DFT results

| Formula | Space group | Functional | Volume per atom [Å3/atom] |
|---|---|---|---|
| RuB₁₄₄O₂₃ | P3m1 | r2SCAN | 7.3 |
| Sc4AsSe3 | I4/mmm | r²SCAN+rVV10 | 20.2 |
| InAl4N5 | Cc | HSE06 | 11.2 |
| TaCu₆Ga₄Al₂ | Immm | r2SCAN | 13.5 |
| MnPd₅Hg₂ | C2/m | r2SCAN | 16.2 |
| Li₁₈CaMg₂Hf₆Zr₆N₂₄ | P3̄m1 | r2SCAN | 10.4 |
| WAl₆ | Cmcm | PBEsol | 16.7 |
| CoHfO3 | R-3 | r²SCAN+U | 11.6 |
| RbSc₂Hf₂N₅ | R3̄m | r2SCAN | 13.2 |
| LaMg₄Zn | P6̄m2 | revTPSS | 23.8 |
| YWN3 | Pna21 | HSEsol | 11.7 |
| W₂FeOsGe₂ | P4̄m2 | HSEsol | 15.4 |
| ZrTi₂N₃ | P3̄m1 | r2SCAN | 10.3 |
| YTa2O5N | Pnma | r2SCAN | 12.2 |
| ZrMo₄C₄ | C2/m | PBE0 | 11.8 |
| TcIn₁₅Al₁₆Sb₃₁Se | Cm | r²SCAN+rVV10 | 31.5 |